When SrF2 (space group P-62m) is calculated with r2SCAN+rVV10, the formation energy is -4.3 eV/atom. In the lab, SrF2 (Fm-3m) shows a formation enthalpy of -4.202 eV/atom (298 K).
When La2TiN2S2 (space group Fmm2) is calculated with r2SCAN+rVV10, the formation energy is -2.2 eV/atom.
When ZnB₂S₄ (space group Pc) is calculated with DFT-r2SCAN, the formation energy is -0.6 eV/atom.
When SrCaSi$_2$N$_4$ (space group P2$_1$) is calculated with DFT-r2SCAN, the formation energy is -1.4 eV/atom.
When Sc2Bi (space group P4/nmm) is calculated with DFT-r2SCAN, the formation energy is -0.7 eV/atom.
We ran DFT-r2SCAN on CeMg$_2$Si$_2$ (space group P4/mmm) and found that its formation energy is -0.5 eV/atom.
When ZrTi2Sb3 (space group P63/mmc) is calculated with DFT-r2SCAN, the formation energy is -0.6 eV/atom.
When Cr$_3$O$_2$F$_4$ (space group P4$_2$/mnm) is calculated with DFT-PBE, the formation energy is -2.2 eV/atom.
When Na3Co5O10 (space group Cm) is calculated with r2SCAN+U, the formation energy is -1.4 eV/atom.
When PbTiBr$_6$ (space group R-3) is calculated with r2SCAN+rVV10, the formation energy is -1.2 eV/atom.
When Zr$_2$CuIn$_5$ (space group I4/mmm) is calculated with DFT-PBE, the formation energy is -0.2 eV/atom.
When rocksalt rubidium iodide is calculated with r2SCAN+rVV10, the formation energy is -1.7 eV/atom. When it is measured, the formation enthalpy is -80.6 kcal/mol (single crystal, 298 K).
When CoSbO$_4$ (space group P-42$_1$m) is calculated with r2SCAN+U, the formation energy is -1.4 eV/atom.
We ran DFT-r2SCAN on Mn4Sb3As (space group P63/mmc) and found that its formation energy is -0.2 eV/atom.
We ran DFT-PBEsol on KNi4BeAs2 (space group P4/mmm) and found that its formation energy is -0.2 eV/atom.
When silver manganese fluoride (AgMnF₃) (space group R3̄c) is calculated with r2SCAN+U, the formation energy is -2.2 eV/atom.